## monoclinic GaC$_4$N$_2$H$_4$Cl$_3$ (C2/c)
r2SCAN+rVV10 results
bulk modulus K: 16 GPa

## orthorhombic NiCu$_6$Au$_5$ (Cmmm)
DFT-r2SCAN results
interband imaginary permittivity ε″ at 0.5 eV: 33
interband imaginary permittivity ε″ at 0.75 eV: 48
interband imaginary permittivity ε″ at 1 eV: 41
interband imaginary permittivity ε″ at 1.25 eV: 25
interband imaginary permittivity ε″ at 1.5 eV: 16
interband imaginary permittivity ε″ at 2 eV: 11

## hexagonal Ti$_3$MnCu$_2$Al$_3$ (P$\bar{6}$2m)
DFT-r2SCAN results
calculated density: 5.17 g/cc

## PbMn2I8 (C2/m)
r2SCAN+U+rVV10 results
net magnetization: 0.0 μB per atom

## triclinic NaCuZr$_2$F$_{11}$ (P$\bar{1}$)
r2SCAN+U results
VBM offset between the two spin channels: 0.59 eV
fully spin-polarised energy range at the bottom of the conduction band: 2.55 eV

## tetragonal La$_2$RhCu$_4$Ga$_3$ (P$\bar{4}$m2)
DFT-r2SCAN results
volume-specific absorption cross-section σ$_{abs}$/V of a small sphere in H₂O (400–700 nm): 24 μm²/μm³
volume-specific absorption cross-section σ$_{abs}$/V of a small sphere in H₂O (700–1350 nm): 4.8 μm²/μm³

## rhombohedral Tl$_6$SnCl$_8$ (R$\bar{3}$)
r2SCAN with spin–orbit coupling results
hole-band spin splitting: 0.00 meV
linear-in-k valence-band spin-splitting parameter: 0.00 eV Å
spin splitting of the conduction band: 0.00 meV
coefficient α of the linear-in-k spin splitting in the conduction band: 0.00 eV Å

## Ba4PoSe3 (Pmmm)
r2SCAN+rVV10 results
m*$_{DOS}$ (electrons): 0.77 m₀
electron effective density of states (Nc) at 300 K: 1.7e+19 cm⁻³
energy separation to the next conduction band: 0.01 eV
effective mass of a hole (m*$_h$): 0.62 m₀
m*$_{DOS}$,h: 0.76 m₀
VB effective density of states at 300 K: 1.7e+19 cm⁻³